Relaxed structures from a DFT study of an O vacancy holding one H in amorphous In-Ga-Mg oxide (In:Ga:Mg = 1:1:1)

They can include metastable forms and reference structures, such as a clean host or a free molecule. Learned potentials proposed many of the starting structures, and made any amorphous part.

A periodic cell (Ga22HIn22Mg22O87, charge +1), relaxed in HSE06:
154
Lattice="12.3275 0 0 0 12.3275 0 0 0 12.3275" pbc="T T T"
O 11.174 3.461 0.2
Mg 0.829 9.829 0.234
O 6.055 3.19 0.325
In 6.895 8.129 0.328
In 1.006 3.221 0.367
Mg 3.466 9.037 0.535
Mg 7.687 1.534 0.6
In 4.1 4.046 0.811
In 11.168 5.551 0.824
O 6.716 10.161 0.834
Mg 2.396 0.049 0.974
Mg 1.99 6.609 0.991
O 4.2 0.63 1.065
O 4.924 7.735 1.065
O 11.257 0.829 1.222
O 0.796 5.131 1.253
Ga 10.233 8.638 1.326
O 8.562 7.883 1.543
O 11.522 10.046 1.539
O 7.127 5.386 1.68
O 2.528 3.066 1.821
In 10.05 11.661 1.826
O 11.466 7.355 1.894
O 7.993 0.028 2.076
O 8.545 2.534 2.071
Mg 10.41 3.062 2.116
O 2.185 9.176 2.093
Ga 7.436 10.624 2.422
H 6.057 1.722 2.523
Mg 5.167 0.082 2.571
In 6.706 3.572 2.566
O 10.075 5.003 2.574
Mg 8.549 6.256 2.613
O 12.307 2.956 2.69
O 4.734 4.298 2.802
O 1.425 12 2.754
O 2.62 6.324 2.93
O 9.125 10.036 2.871
Mg 0.659 10.125 2.985
Mg 4.684 6.293 3.233
In 12.28 1.054 3.293
Mg 3.711 2.578 3.329
In 1.369 4.455 3.263
O 5.933 10.746 3.415
Ga 2.497 8.096 3.539
Ga 11.736 7.132 3.719
O 10.341 0.299 3.886
In 8.419 1.424 3.932
O 4.007 0.736 3.999
O 4.239 8.152 4.117
O 0.756 8.28 4.195
O 10.088 7.819 4.301
O 12.062 5.456 4.411
Ga 10.016 9.647 4.441
O 6.957 2.934 4.545
O 10.001 2.925 4.51
Ga 10.103 4.784 4.478
O 11.692 10.403 4.489
O 8.372 5.677 4.557
Ga 5.393 9.432 4.564
O 2.593 3.455 4.674
Mg 2.28 12.098 4.666
O 5.293 5.885 5.214
O 0.428 0.592 5.333
O 2.15 10.212 5.34
O 7.29 0.291 5.418
O 6.886 8.638 5.447
In 5.103 0.45 5.708
Ga 11.046 12.007 5.699
Ga 0.486 9.549 5.81
O 9.346 10.72 5.763
In 6.938 4.474 5.892
In 3.687 4.705 5.875
In 8.589 7.3 5.882
O 5.163 10.614 6.006
Mg 7.326 10.686 6.056
O 10.377 5.044 6.408
O 2.052 5.723 6.416
O 3.064 0.197 6.512
In 10.483 2.79 6.55
Mg 0.173 5.037 6.459
Mg 5.617 7.368 6.605
O 0.142 3.111 6.893
O 10.079 0.784 6.977
In 1.472 1.538 7.049
O 0.526 8.193 6.996
O 9.934 8.393 6.975
O 11.78 10.734 7.016
Mg 7.778 1.364 7.065
O 5.182 3.909 7.051
In 3.363 10.379 7.081
O 8.409 3.261 7.162
O 7.421 6.1 7.219
O 3.615 8.073 7.369
O 5.752 1.16 7.502
Ga 1.891 7.133 7.532
Ga 9.653 10.085 7.573
O 7.825 10.341 7.897
Mg 11.301 7.595 8.115
Ga 4.75 2.574 8.211
In 9.129 5.026 8.236
O 0.022 5.91 8.225
O 2.928 2.658 8.309
O 5.946 7.934 8.547
O 2.312 10.259 8.834
O 0.845 0.596 8.855
Mg 9.918 0.505 8.996
O 8.063 1.122 9.016
In 0.322 10.852 8.959
O 9.66 6.845 9.108
Ga 6.661 9.537 9.084
O 5.32 10.8 9.11
Ga 4.058 7.682 9.191
O 10.25 10.884 9.192
Mg 6.053 0.296 9.328
Mg 6.482 6.142 9.31
O 2.171 6.98 9.393
O 10.552 3.919 9.503
O 12.015 8.838 9.638
O 7.601 4.539 9.687
Ga 12.173 4.834 9.653
O 4.537 5.921 9.685
O 5.717 2.362 9.801
Ga 7.526 2.697 9.802
In 2.152 1.742 10.084
O 3.851 0.446 10.239
Mg 2.991 4.821 10.364
In 3.622 10.712 10.392
O 1.142 3.849 10.489
Ga 0.83 7.647 10.481
O 10.771 1.254 10.588
O 7.463 9.476 10.738
Ga 10.088 6.937 10.82
O 4.161 8.64 10.804
Ga 10.457 10.17 10.906
Ga 10.245 2.948 11.048
O 11.902 6.255 10.97
O 12.119 11.04 11.243
O 6.646 6.571 11.308
O 3.41 3.039 11.36
O 6.763 0.328 11.479
O 8.448 2.792 11.475
Mg 4.695 6.812 11.613
In 4.903 1.535 11.701
O 10.263 8.542 11.742
Ga 7.54 11.018 11.733
Ga 11.848 0.47 11.826
O 1.22 1.205 12.007
In 7.536 4.804 12.018
O 9.441 5.72 12.005
O 1.524 8.079 12.093
O 9.367 11.172 12.096
O 3.275 5.655 12.189
O 2.595 10.722 12.222
